HfTiSi2 (010) (P2_1/m), 3.7 Å film; r²SCAN; N(E) within ~0.2 eV of E_F: 0.585 states/eV per atom
Ni2Cu3 (001) (Immm), 6.2 Å film; revPBE (remark: doubtful); N(E) within ~0.2 eV of E_F: 1.034 states/eV per atom
fcc Cu (110), 11.3 Å film; LDA; N(E) within ~0.2 eV of E_F: 0.285 states/eV per atom
tetragonal WSi2 (I4/mmm), (100) surface, 6.5 Å film; GGA-PBE; N(E) within ~0.2 eV of E_F: 0.711 states/eV per atom
TiP (11-20) (P6_3/mmc), 8.6 Å film; GGA-PBEsol; N(E) within ~0.2 eV of E_F: 0.687 states/eV per atom
Ni2InSb (Pmn21), (100) surface, 3.8 Å film; GGA-PBEsol; N(E) within ~0.2 eV of E_F: 0.736 states/eV per atom
MgAg2 (001) (Cmcm), 11.9 Å film; GGA-PBEsol; N(E) within ~0.2 eV of E_F: 0.342 states/eV per atom
NbMnGe4, (100)-oriented slab, about 8 Å thick ({001} on the underlying tetragonal axes), with Si for the outermost Ge; GGA-PBE; N(E) within ~0.2 eV of E_F: 0.647 states/eV per atom; spin polarization P close to the Fermi level: 6.23 %; maximum local spin moment: 1.754 μ_B
W5Mo2 (Fmmm), (100) surface, 4.8 Å film; GGA-PBE; N(E) within ~0.2 eV of E_F: 0.980 states/eV per atom
beta-AuSe; GGA-PBEsol; N(E) within ~0.2 eV of E_F: 0.166 states/eV per atom; average Fermi velocity: 5.181 10⁵ m/s
CaCu2ZrSn2 (11-20) (R3m), 9.0 Å film; GGA-PBE; N(E) within ~0.2 eV of E_F: 0.558 states/eV per atom
Co2NiSi6 (P-3m1); r²SCAN; N(E) within ~0.2 eV of E_F: 0.209 states/eV per atom
PtPdSi (I-4m2); LDA; N(E) within ~0.2 eV of E_F: 0.457 states/eV per atom; average Fermi velocity: 6.502 10⁵ m/s
Ni2Si (100) (Pnma), 7.4 Å film; GGA-PBEsol; N(E) within ~0.2 eV of E_F: 0.639 states/eV per atom
Sr2N (11-20) (R-3m), 5.7 Å film; GGA-PBE; N(E) within ~0.2 eV of E_F: 0.634 states/eV per atom
Ba2IrO4 (001) (I4/mmm), 13.1 Å film; optB88-vdW; N(E) within ~0.2 eV of E_F: 0.473 states/eV per atom
TaWSi4 (Cmmm), (010) surface, 16.0 Å film; optB86b-vdW; N(E) within ~0.2 eV of E_F: 0.357 states/eV per atom
WReS4 (Cm), 2D sheet, 1 layer; PBE+D3(BJ); N(E) within ~0.2 eV of E_F: 0.488 states/eV per atom
HfTaSe4 (C2/m), sheet, 2 layers; optB88-vdW; N(E) within ~0.2 eV of E_F: 0.383 states/eV per atom
ZrTiBr2 (P3m1), sheet, 2 layers; PBE+D3(BJ); N(E) within ~0.2 eV of E_F: 0.601 states/eV per atom
Mg3NiC4 (010) (Immm), 10.8 Å film; GGA-PBE; N(E) within ~0.2 eV of E_F: 0.291 states/eV per atom
β-tin-type InSb (I-4m2); r2SCAN+SOC; N(E) within ~0.2 eV of E_F: 0.387 states/eV per atom; average Fermi velocity: 12.64 10⁵ m/s
ZrPtSi2 (100) (Pmn2_1), 8.2 Å film; PW91; N(E) within ~0.2 eV of E_F: 0.370 states/eV per atom
ZrWC2 (P-6m2); GGA-PBEsol; N(E) within ~0.2 eV of E_F: 0.175 states/eV per atom; Hill-averaged shear modulus G_H: 163.6 GPa; Young's modulus (Voigt–Reuss–Hill average): 417.1 GPa; C11: 556.0 GPa; C12: 193.2 GPa; C13: 162.6 GPa